formula; symmetry; case; functional; result
Mn₆Li₅O₁₂; P1, triclinic; -; r2SCAN+U; "density 4.20 g/cm^3; energy relative to competing phases 38 meV per atom"
Zn₃CuNi₄; I4/mmm, tetragonal; -; r2SCAN meta-GGA; "shear modulus μ 58 GPa; modulus of elasticity in tension 156 GPa"
MgLaH₅; Cmcm, orthorhombic; -; r2SCAN meta-GGA; formation energy from the elements -0.48 eV atom⁻¹
Cu₅LaSi₃; Cmcm, orthorhombic; -; r2SCAN meta-GGA; compression modulus 124 GPa
Ti4NbIn3; P4/mmm; -; r2SCAN meta-GGA; magnetic moment 0.00 μB per atom
IrCo₂; Cm, monoclinic; (20-1)-oriented surface; r2SCAN meta-GGA; hydrogen adsorption energy calculated with the r²SCAN functional -0.709 eV
TiSnO4; P-421m; -; DD-RSH-CAM with spin-orbit coupling; calculated VBM–CBM gap 4.62 eV
tribarium tungstate; Fm-3m, cubic; -; r2SCAN meta-GGA; formation energy from the elements -2.83 eV atom⁻¹